First-principles data

| Compound | Space group | Method | Result |
|---|---|---|---|
| Zn16Ga8AsO16N7 | Pm, No. 6 | HSE06 with spin-orbit coupling | share of Rashba's pattern in the conduction edge's spins in HSE06 0.00 %; valley splitting of the valence edge in HSE06 0.000 meV; excess of the least direct gap over the band gap with spin-orbit coupling in HSE06 0.03 eV |
| InF | Pbcm, No. 57 | HSE06 with spin-orbit coupling | share of Rashba's pattern in the conduction edge's spins in HSE06 0.00 %; valley splitting of the valence edge in HSE06 0.000 meV; excess of the least direct gap over the band gap with spin-orbit coupling in HSE06 0.40 eV |
| Cd2ZnTe3 | Cc, No. 9 | HSE06 with spin-orbit coupling | share of Rashba's pattern in the conduction edge's spins in HSE06 0.00 %; valley splitting of the valence edge in HSE06 0.000 meV; excess of the least direct gap over the band gap with spin-orbit coupling in HSE06 0.00 eV |
| HgGa4Sb4Te | R3m, No. 160 | HSE06 with spin-orbit coupling | share of Rashba's pattern in the conduction edge's spins in HSE06 100 %; share of the conduction edge's spins on one axis in HSE06 50 %; overall share of the conduction edge's spins on one axis in HSE06 50 %; valley splitting of the valence edge in HSE06 0.000 meV; excess of the least direct gap over the band gap with spin-orbit coupling in HSE06 0.00 eV |